First-principles data

One HCl molecule in densified amorphous SiO2 (at one cell's bottleneck, in a ring of 8 Si and 8 O atoms, centred 1.77 Å from the nearest atom of the undisturbed glass, closest contact H to O 1.71 Å) was studied in r²SCAN on r²SCAN+rVV10 geometries (remark: not checked against measurements; the glass is a bond-switching model; for the intact gas, which may also react with the glass), where its permeation barrier (highest point on the lowest-barrier path through the glass, relative to the free gas) equals 2.29 eV and its diffusion barrier (highest point on the lowest-barrier path through the glass, relative to the lowest-energy site) equals 2.27 eV.